Computed values

monoclinic Mn(H2SO4)2(HSO4)2 (P21/c) by r2SCAN+U+rVV10 → N_V (300 K) 4.3e+20 cm^-3, energy separation to the next valence band of the same spin 0.00 eV, separation of the valence-band edges of the two spin channels 1.38 eV